Simulation summary

[r2SCAN] zinc oxide (space group P6₃mc, hexagonal), WZ, uniaxial strain ⊥ (112̄0), laterally clamped (remark: past the first instability in r2SCAN): length of the most stretched Zn–O bond at 21% tensile strain = 2.226 angstrom, length of the most stretched Zn–O bond at 24% tensile strain = 2.281 angstrom, length of the most stretched Zn–O bond at 27% tensile strain = 2.341 angstrom